DFT results

## supported Au_5 cluster on a single layer of MoSe2, lowest heaped or upright form
r2SCAN+rVV10 results
remark: the program warned about an electronic state
shortest Au-Au distance within the cluster: 2.63 Å
shortest distance to a surface Se atom: 2.47 Å
net Bader charge on the cluster: -0.12 e
net Hirshfeld spin moment on the cluster: 0.5 μB
adhesion energy against the free cluster frozen in this shape (positive if bound): 2.32 eV

## supported Au_5 cluster on a single layer of MoTe2, lowest flat-lying form
r2SCAN+rVV10 results
remark: the program warned about an electronic state; the flat form isn't level
shortest Au-Au distance within the cluster: 2.63 Å
shortest distance to a surface Te atom: 2.66 Å
net Bader charge on the cluster: -0.57 e
net Hirshfeld spin moment on the cluster: 0.6 μB
adhesion energy against the free cluster frozen in this shape (positive if bound): 3.15 eV